Simulation summary

1. MoPt (Pmma), +1% uniaxial strain along [100]: HSE06 hybrid DFT computed electronic band gap 0.0 eV
2. γ-PbGe4O9: evGW0@PBEsol computed electronic band gap 5.5 eV
3. AuAgCl6 (P312), under biaxial strain of +0.75% in the (0001) plane: HSE06 hybrid DFT computed electronic band gap 1.2 eV
4. Mg3Zn4Se7 (R3m): HSE06 hybrid DFT computed electronic band gap 2.6 eV